Calculated properties

Q: What does r²SCAN give for Ag4CuAuV2Te8 (I-4m2)?
A: The formation enthalpy is -0.23 eV atom⁻¹.

Task: estimate the MACE-MPA-0 (machine-learned potential) result for the neutral iridium self-interstitial in tetragonal Ge1 Ir4 La2 Sn3 (P4̄m2) (30-atom cell, from the pure elements).
Answer: formation energy 0.90 eV

Task: estimate the r²SCAN result for neutral antisite gold on the platinum sublattice (site 1 of 2) in monoclinic Au1 Pt4 Zn10 (C2/m) (45-atom cell).
Answer: average outward movement of the atoms coordinating the defect site 0.076 Å and largest displacement of a host atom 0.084 Å

Q: What does PBEsol+DMFT give for Bi substituting for Mn in MnCo2Al (Fm-3m) (1 in 8)?
A: The highest long-lived on-site d-electron moment in the paramagnetic (PM) phase is 3.345 μB and the maximum instantaneous local moment of a d shell is 3.545 μB.

Q: What does HSE06 give for hexagonal Co3 Pd1 (P6₃/mmc)?
A: The electronic DOS in a window of about ±0.2 eV centered on the Fermi energy is 0.347 states/eV per atom, the spin polarization around the Fermi energy is -45.87 % and the largest on-site spin moment is 2.178 μB.

Task: estimate the LDA result for a neutral missing gallium atom (14-fold site) in tetragonal Co4 Ga8 Y1 (I4/mmm) (26-atom cell).
Answer: electronic DOS in a window of about ±0.4 eV centered on the Fermi energy 0.706 states/eV per atom

Task: estimate the rVV10 result for CoTe (P4/nmm).
Answer: electronic DOS in a window of about ±0.4 eV centered on the Fermi energy 1.034 states/eV per atom

Task: estimate the HISS result for Ba2TbNbO6 (I4/m).
Answer: computed energy band gap 4.70 eV

Task: estimate the PBEsol result for a neutral missing zirconium atom (next to 12 Co and 4 Zr) in monoclinic Co8 Nb1 Zr3 (Cm) (36-atom cell, from the pure elements).
Answer: formation energy 1.83 eV

Q: What does PBEsol give for a cobalt-for-germanium substitution in monoclinic copper germanium selenide (Cm) (1 in 5)?
A: The cell parameter a is 6.742 Å, the b lattice parameter is 11.59 Å, the unit-cell parameter c is 3.902 Å, the mean distance between the dopant and its 4 nearest neighbours is 2.289 Å and the volumetric strain based on volume per atom is -2.001 %.

Q: What does DD-r2SCANH give for orthorhombic Al5 Ga1 P3 Sb3 (Pmm2)?
A: The computed largest gap near EF is 0.930 eV and the computed E_LUMO − E_HOMO is 0.930 eV.

Q: What does HSE06 give for K substituting for Sr in cubic perovskite SrFeO3 (Pm-3m) (1 in 8) (remark: doubtful)?
A: The total magnetization of the cell is 31 μB.